Calculated properties

compound & symmetry & method & remark & mixing enthalpy with respect to C2/c CaHfGeO$_{5}$ and C2/c CaZrGeO$_{5}$ [meV/atom] \\
\hline
ordered CaHf$_{0.5}$Zr$_{0.5}$GeO$_{5}$ & P$\bar{1}$ & HSE06 hybrid DFT & doubtful: the cell and its end members may not have kept one structure & -0.937 \\